gaseous InCl(NEt2), name: chloro(diethylamido)indium / CCSD(T)//ωB97X-D3(BJ) (remark: not checked against measurements; an electronic state is unsure) / anion vertical detachment energy 3.14 eV
gaseous Fe(CO)4(N2), name: tetracarbonyl(dinitrogen)iron / B2GP-PLYP-D3(BJ)//ωB97X-D3(BJ) (remark: not checked against measurements; spin-contaminated) / anion vertical detachment energy (the anion is in loosely held pieces) 2.46 eV
gaseous AlMe2(iPr-amd), name: (N,N'-diisopropylacetamidinato)dimethylaluminium / B2GP-PLYP-D3(BJ)//ωB97X-D3(BJ) (remark: not checked against measurements; the ion is at best metastable) / anion vertical detachment energy 0.41 eV
gaseous Ru(CO)3(NCMe), name: (acetonitrile)tricarbonylruthenium / r2SCAN-D4//ωB97X-D3(BJ) (remark: not checked against measurements) / anion vertical detachment energy (the anion is rearranged) 2.01 eV
gaseous PdCpH, name: (cyclopentadienyl)hydridopalladium / r2SCAN-D4//ωB97X-D3(BJ) (remark: not checked against measurements; lacks the spin-orbit correction) / anion vertical detachment energy 2.02 eV
gaseous BCl3(PMe3), name: trichloro(trimethylphosphine)boron / CCSD(T)//ωB97X-D3(BJ) (remark: not checked against measurements; the ion is at best metastable) / anion vertical detachment energy (the anion is in loosely held pieces) 1.92 eV
gaseous Fe(C6H6)(C4H6), name: (benzene)(butadiene)iron / ωB97M-V//ωB97X-D3(BJ) (remark: not checked against measurements; the double hybrid and the other functionals disagree; spin-contaminated; the ion is at best metastable) / anion vertical detachment energy 1.35 eV